Simulation summary

Formula & Symmetry & Case & Functional & Remark & Result \\
\hline
CoAl6Ge2 & P-62m & P-62m order with 42% unlike pairs & DFT (PBEsol) & - & formation energy -0.04 eV per atom \\
monoclinic C9H9ClO3 & P21 & 0.5 GPa & HSE06+D3(BJ) & doubtful & electron effective mass 6.42 electron masses \\